First-principles data

When p-type carriers in monoclinic CaNb2O3(PO4)2 (C2/c) is calculated with r2SCAN + SOC (remark: The holes are so heavy that they may hop rather than move in bands, which the calculation assumes), the S (300 K, doping 1e+18 cm⁻³) is 662 μV K⁻¹, the S (300 K, doping 1e+19 cm⁻³) is 464 μV K⁻¹, the S (300 K, doping 1e+20 cm⁻³) is 268 μV K⁻¹ and the S (300 K, doping 1e+21 cm⁻³) is 90 μV K⁻¹.
We ran r²SCAN on orthorhombic Ca2ZnZrS5 (Cmc21) and found that its low-frequency dielectric constant is 24.4.